crystal & symmetry & system & theory & remark & result \\
\hline
Ge(111), with one H on each top Ge atom & - & etch step (*Ge)3GeH + H2O(g) + H2O(g) → (*Ge)3Ge(OH) + H2(g) + H2O(g) (H2O replacing H, with a second H2O as the proton's relay), 1.25 nm² cell & transition-state theory on HSE06-D3(BJ)//r²SCAN+rVV10 with a CCSD(T) cluster correction & r2SCAN+rVV10 missed its lab check on barriers & base-10 logarithm of the first-order rate constant in s⁻¹ for reaction of the adsorbed reactant at 25 °C -22.3; base-10 logarithm of the first-order rate constant in s⁻¹ for reaction of the adsorbed reactant at 250 °C -8.5; base-10 logarithm of the first-order rate constant in s⁻¹ for reaction of the adsorbed reactant at 600 °C -1.3 \\
SiH$_3$OH(a) → SiH$_2$OH(a) + H(a) on the Ru(0001) facet & - & - & harmonic transition-state theory on RPBE//rev-vdW-DF2 & a bond is so stretched that an adsorbate may be little more than its pieces; it probably has a faster way to split; no saddle was found on the path; a reactant or product has no intact minimum & log10 of the reverse rate coefficient in s⁻¹ per surface site at 300 °C, for unit coverages of the reacting species 6.8 \\
BN & F-43m & Frank partial of vacancy type, Burgers vector 1/3⟨111⟩, line along ⟨110⟩, fault plane (111), lowest core structure found, dipole array with cores 12 Å apart & r2SCAN & the same calculation in HSE06 missed its lab check; the cell has little or no gap, so it may not be converged; bands overlap or are partly filled & topmost filled level over both cores, measured from the top of the bulk valence band, at a bulk gap of 5.0 eV 1.04 eV; E$_{LUMO}$ − E$_{VBM}$(bulk), lowest over both cores (bulk E$_g$ = 5.0 eV) 1.03 eV \\
amorphous HfO$_2$ film surface with an areal OH density of 6.7/nm² & - & reaction O-H* + HfCp2Me2 → O-Hf(C5H5)Me2* + CpH (HfCp2Me2 = bis(cyclopentadienyl)dimethylhafnium) at a full inhibitor layer of bis(dimethylamino)dimethylsilane (bound by SiMe2(NMe2)2 + H* → SiC4H12N* + C2H7N; 1.7 per nm²), supercell area 1.19 nm², p$_{gas}$ = 10 Pa & transition-state theory on ωB97M-V//r²SCAN+rVV10 & not checked against measurements; an upper limit; from a constrained structure, not a true saddle; includes a rearrangement of the surface; one patch of a glass that a learned potential made; the final products' energy is unknown; the true top may be higher; with estimated vibrations & log₁₀ of the net reaction rate per surface site (s⁻¹) at 150 °C, side reactions ignored -24.3; log₁₀ of the net reaction rate per surface site (s⁻¹) at 250 °C, side reactions ignored -20.1; log₁₀ of the net reaction rate per surface site (s⁻¹) at 350 °C, side reactions ignored -17.3 \\
amorphous InGaZnO$_4$ quenched at 3 K/ps & - & In atom (neighbours O at 2.13, 2.14, 2.15, 2.27 and 2.28 Å; H at 1.90 Å; nearest metal Ga at 3.12 Å; 1.9 Å from the defect) at interstitial H (charge -1; as H on metal; nearest metals In at 1.9 Å, Zn at 1.9 Å, Zn at 2.5 Å, In at 3.2 Å and In at 3.3 Å) & LAK ΔSCF on r²SCAN geometries & not checked against measurements; a learned potential made the glass; usually not the lowest form at this charge; includes a lasting rearrangement of the glass; without the cell's charged background, about 0.2 eV higher per unit of positive charge & core-electron binding energy shift ΔCEBE of In 3d from the In mean in the defect-free film -0.38 eV \\
dissociative electron attachment to gas-phase ReO$_3$(NH$_2$) producing ReO$_3$⁻ and NH$_2$ & - & - & CCSD(T)//ωB97X-D3(BJ) & not checked against measurements; some of this molecule's thresholds have a large triples correction & 0 K thermochemical threshold energy 0.44 eV \\
reaction Mo((CH3)3CN)2(N(CH3)2)2* + H* → Mo((CH3)3CN)2(N(CH3)2)* + HN(CH3)2* on Mo(110) & - & - & RPBE//rev-vdW-DF2 & only an estimate, as no saddle converged & ΔE‡ from the separately adsorbed reactants 1.48 eV \\
α-cristobalite SiO2(101) with 4.9 single silanols per nm² & - & band of the antisymmetric Si-O stretch of O bonded to two Si (one mode per cell) at the reacting site after the step O-H* + Si(nPr)(OMe)3 → O-Si(nPr)(OMe)2* + MeOH, 1.6 nm² cell & rev-vdW-DF2 & such values missed their lab check in r2SCAN+rVV10; the product may have lower forms & ω$_{harm}$ 1106 1/cm \\
bare Ir(111) & - & ordered monolayer of the thiol C12H26S (R-SH → RS* + ½ H2, R = dodecyl), 5.24 molecules per nm², 1 per cell & optB88-vdW on rev-vdW-DF2 geometries & not checked against measurements; noisy by about 0.05 eV & substrate workfunction (WF) before SAM deposition 5.77 eV \\
bare W(100) surface & - & one impact of a neutral 8 eV He atom, perpendicular impact on a slab at 0 K, lateral offsets of 1.41 and 1.74 Å from two uppermost W atoms, depth positive below the highest host atom and negative above & r²SCAN molecular dynamics & the total energy wasn't well conserved; one trajectory, not a mean & slab kinetic energy at 90.6 fs 0.22 eV \\
clean Si(001)-2×1 & - & band of the As-H stretch of AsH2 bonded to Si (2 modes per cell) at the reacting site after the step AsH3(g) → AsH2* + H* (at the two atoms of one dimer (bare Si and bare Si)), 2.4 nm² cell & PBEsol & not checked against measurements; the product may have lower forms & I$_{IR}$ per cell (E ⊥ surface) 3.6 km/mol \\
Pbca-Hf$_{0.5}$Zr$_{0.5}$O$_2$ (antipolar orthorhombic polymorph) & - & epitaxially strained to the (001) plane of the polar phase at +1% biaxial strain, in its own lowest-energy orientation, single Hf$_{16}$Zr$_{16}$O$_{64}$ SQS & PBEsol & not checked against measurements & shortest lattice parameter of the pseudocubic cell 4.969 Å; intermediate pseudocubic lattice parameter 5.085 Å; largest of the three pseudocubic cell lengths 5.295 Å \\
an extra H atom in amorphous Ti35Si22N43 & - & in one cell, at the most stable site, with nearby atoms Ti 1.82, Ti 1.90, Ti 2.07 Å away, without zero-point energy & PBEsol on rescaled r²SCAN geometries & not checked against measurements; a learned potential made the glass & ΔE$_{sol}$ per atom from H$_2$(g) at the lowest-energy site -0.62 eV \\
bixbyite In2O3 & Ia-3 & Bi on In's site, on the In site with 6 O neighbours at a mean 2.19 Å, net spin 1 μB at charge +1 and 0 μB at charge 0 & r2SCAN & such values missed their lab check & Franck–Condon shift d$_{FC}$ in charge state +1, from the geometry of charge state 0 0.64 eV; HR factor, q = +1, starting at the q = 0 geometry 12; effective phonon energy ħΩ in charge state +1, along the +1/0 configuration coordinate 46 meV; Franck–Condon shift d$_{FC}$ in charge state 0, from the geometry of charge state +1 0.58 eV; HR factor, q = 0, starting at the q = +1 geometry 11; effective phonon energy ħΩ in charge state 0, along the +1/0 configuration coordinate 45 meV \\
isolated neutral Ca–Fe diatomic system & - & lowest-energy electronic solution found, vs. two non-interacting atoms & scalar-relativistic r²SCAN & not checked against measurements & two-body interaction energy at 0.2 Å separation 9802.8 eV; two-body interaction energy at 0.25 Å separation 6094.6 eV; two-body interaction energy at 0.3 Å separation 3928.3 eV; two-body interaction energy at 0.35 Å separation 2627.6 eV; two-body interaction energy at 0.4 Å separation 1831.2 eV; two-body interaction energy at 0.45 Å separation 1327.5 eV \\
the gas-phase ligand exchange RhCl(PF3)2 + Si2H6 → RhH(PF3)2 + SiH3SiH2Cl & - & - & transition-state theory with Eckart tunneling on PW6B95-D3(BJ)//ωB97X-D3(BJ) & not checked against measurements; overstated, as the saddle lies below the reactants; the pair may be trapped as a complex & common logarithm of the high-pressure limiting rate coefficient in cm³ molecule⁻¹ s⁻¹ at 100 °C -10.1; common logarithm of the high-pressure limiting rate coefficient in cm³ molecule⁻¹ s⁻¹ at 200 °C -9.8; common logarithm of the high-pressure limiting rate coefficient in cm³ molecule⁻¹ s⁻¹ at 300 °C -9.9; common logarithm of the high-pressure limiting rate coefficient in cm³ molecule⁻¹ s⁻¹ at 400 °C -10.4 \\